Simulation summary

Task: estimate the HSE06 on r²SCAN geometries result for GaAlAs2 (P-4m2) at a substitutional Cd doping level of 1.4×10²¹/cm³ (12.5% of Ga positions) (ordered alloy, neutral dopants in a periodic supercell, undoped r2SCAN lattice parameters, without SOC) (remark: not checked against measurements).
Answer: energy separation of the Γ valley from the lowest conduction band minimum in the undoped crystal 0.049 eV, doping shift ΔEΓ − ΔEc of the CB valley at Γ relative to the band edge 0.012 eV, Ec(0.94 of Γ→M) − E_CBM in the undoped host 0.254 eV and change upon doping in the energy offset from the CBM of the conduction valley at fractional position 0.94 on the path from Γ to M -0.076 eV

Q: What does r2SCAN give for GaAlAs2 (P-4m2) with Be on 6.25% of the Al sites (6.8×10²⁰ cm⁻³) (ordered alloy, periodic array of neutral dopants, at the undoped r2SCAN lattice, no spin-orbit coupling) (remark: not checked against measurements)?
A: The energy separation of the Γ valley from the lowest conduction band minimum in the undoped crystal is 0.074 eV, the doping shift ΔEΓ − ΔEc of the CB valley at Γ relative to the band edge is 0.007 eV, the Ec(0.94 of Γ→M) − E_CBM in the undoped host is 0.304 eV and the change upon doping in the energy offset from the CBM of the conduction valley at fractional position 0.94 on the path from Γ to M is 0.013 eV.